Q: What does SevenNet-0 (machine-learned potential) give for LaIrAl6 in P4/mmm, no. 123?
A: The formation energy from the elements is -0.5 eV per atom.

Q: What does GGA-PBEsol give for Pb2Zn2STe3 in C2/m?
A: The formation energy from the elements is -0.3 eV per atom.

Task: estimate the WC result for Y2ScAlO6 in C2/m.
Answer: formation energy from the elements -3.6 eV per atom

Task: estimate the r2SCAN+rVV10 result for Os4Ni5 in I4/mmm, no. 139.
Answer: formation energy from the elements 0.2 eV per atom

Task: estimate the GGA-PBEsol result for Li2NbF6 in P312, no. 149.
Answer: formation energy from the elements -2.9 eV per atom

Q: What does GGA-PBEsol give for InAu3O6 in P-1, no. 2 (remark: doubtful: it relaxed to a cell whose proportions differ from the given one's by over 8%)?
A: The formation energy from the elements is -0.6 eV per atom.

Q: What does RPA@r2SCAN give for SrVAsO6 in P312?
A: The formation energy from the elements is -2.3 eV per atom.

Q: What does r²SCAN give for stillwellite-type calcium borophosphate?
A: The formation energy from the elements is -2.9 eV per atom.

Q: What does PET-OMat-S (machine-learned potential) give for MnTe3 in P21/m, no. 11 (remark: doubtful: it includes the strain energy of another functional's geometry)?
A: The formation energy from the elements is -0.1 eV per atom.

Q: What does r2SCAN+rVV10 give for Ti3IrPdIn3 in P-6, no. 174 (remark: doubtful: it includes the strain energy of another functional's geometry)?
A: The formation energy from the elements is -0.6 eV per atom.

Task: estimate the r2SCAN+D3(BJ) result for Hf3Ti2S5Se5 in Cm, no. 8.
Answer: formation energy from the elements -1.6 eV per atom

Task: estimate the SCAN result for ZrNi2Al5 in I4/mmm, no. 139 (remark: doubtful: it includes the strain energy of another functional's geometry).
Answer: formation energy from the elements -0.7 eV per atom

Q: What does rev-vdW-DF2 give for InSbTe3 in Cmm2, no. 35?
A: The formation energy from the elements is -0.2 eV per atom.

Task: estimate the SOGGA11 result for Pb2Cd4SSe5 in P3m1.
Answer: formation energy from the elements -0.5 eV per atom

Task: estimate the LDA result for Ta2W3Mo4 in P-3m1 (remark: doubtful: it includes the strain energy of another functional's geometry).
Answer: formation energy from the elements -0.1 eV per atom

Task: estimate the r²SCAN result for Ag3NbSe2Te2 in Fmm2, no. 42.
Answer: formation energy from the elements -0.2 eV per atom

Q: What does LDA give for NaHg2GaS4 in P1, no. 1 (remark: doubtful: it includes the strain energy of another functional's geometry)?
A: The formation energy from the elements is -0.6 eV per atom.

Q: What does revTPSS give for Mg2Al in P21/m?
A: The formation energy from the elements is 0.0 eV per atom.

Task: estimate the TM result for ZnMn2CrO6 in R3 (remark: doubtful: it includes the strain energy of another functional's geometry).
Answer: formation energy from the elements -1.8 eV per atom

Task: estimate the LDA result for HfSnS4 in C2/m, no. 12 (remark: doubtful: it includes the strain energy of another functional's geometry).
Answer: formation energy from the elements -1.0 eV per atom

Q: What does GGA-PBEsol give for perovskite-type SmRh3B?
A: The formation energy from the elements is -0.6 eV per atom.

Task: estimate the PET-MAD-S 1.6 (machine-learned potential) result for AlGeSb in P-3m1, no. 164.
Answer: formation energy from the elements 0.0 eV per atom

Q: What does r2SCAN+rVV10 give for Nb2MoReTe8 in P3m1, no. 156?
A: The formation energy from the elements is -0.3 eV per atom.

Task: estimate the GGA-PBEsol result for HfCo8 in I4/mmm, no. 139 (spins ferromagnetic).
Answer: formation energy from the elements -0.1 eV per atom